Simulation summary

With DFT (r2SCAN), we obtain for cubic Pd3Lu [#221] a density of electronic states g(E) within roughly 0.2 eV on either side of the Fermi level of 0.542 states/eV per atom, a Fermi velocity averaged over the Fermi surface of 4.412 10⁵ m/s, a Voigt–Reuss–Hill shear modulus of 61.66 GPa, a VRH-averaged elastic modulus E of 162.6 GPa, a C11 of 203.0 GPa and a C12 of 122.5 GPa. Calculations on trigonal VTaSSe3 [#156] (keeping the TaSnSSe3 lattice) with r²SCAN+rVV10 yield a density of electronic states g(E) within roughly 0.2 eV on either side of the Fermi level of 0.671 states/eV per atom, a spin polarization around the Fermi energy of 43.04 % and a maximum spin magnetic moment on a single atom of 1.493 μB. With hybrid DFT (HSE06), we obtain for tetragonal Sn2Rh [#140] (+2% biaxial strain parallel to (001)) a density of electronic states g(E) within roughly 0.2 eV on either side of the Fermi level of 0.240 states/eV per atom. Calculations on CrCo4Ga3 [P4/mmm] (at 16 GPa) with DFT-PBEsol yield a density of electronic states g(E) within roughly 0.2 eV on either side of the Fermi level of 0.643 states/eV per atom, a spin polarization around the Fermi energy of 62.94 %, a maximum spin magnetic moment on a single atom of 1.446 μB, a magnetocrystalline anisotropy energy (positive for an easy axis) of 0.038 meV/atom, a magnetocrystalline anisotropy constant K (K > 0 for an easy axis) of 0.566 MJ/m³ and an orbital magnetic moment of the most magnetic element of 0.003 μB. Calculations on cubic GaNb6Ge [#200] with M06-SX yield a density of electronic states g(E) within roughly 0.2 eV on either side of the Fermi level of 0.670 states/eV per atom. Calculations on Sn2TiTe6 [C2/m] with HSE06+D3(BJ) yield a density of electronic states g(E) within roughly 0.2 eV on either side of the Fermi level of 0.439 states/eV per atom. With DFT (r2SCAN), we obtain for tetragonal Ga6PtCa [#123] (+0.5% biaxial strain parallel to (001)) a density of electronic states g(E) within roughly 0.2 eV on either side of the Fermi level of 0.257 states/eV per atom. With MS0, we obtain for cubic PtIrBa2Se6 [#225] (under an applied pressure of 2 GPa) a density of electronic states g(E) within roughly 0.2 eV on either side of the Fermi level of 1.097 states/eV per atom. With hybrid DFT (HSE06), we obtain for orthorhombic PdFe5Co2 [#44] a density of electronic states g(E) within roughly 0.2 eV on either side of the Fermi level of 0.407 states/eV per atom, a spin polarization around the Fermi energy of -47.10 % and a maximum spin magnetic moment on a single atom of 3.244 μB. With TM, we obtain for SrMgLiSi2 [P42/mmc] a density of electronic states g(E) within roughly 0.2 eV on either side of the Fermi level of 0.243 states/eV per atom. Calculations on Rb2Sc2Bi2S [I4/mmm] with WC yield a density of electronic states g(E) within roughly 0.2 eV on either side of the Fermi level of 0.267 states/eV per atom. With DFT (r2SCAN), we obtain for tetragonal HfTi3CN3 [#123] (+1.5% [110] uniaxial strain) a density of electronic states g(E) within roughly 0.2 eV on either side of the Fermi level of 0.383 states/eV per atom, a strain energy per atom of 3.418 meV/atom and an axial stress under uniaxial loading (tensile positive) of 6.881 GPa.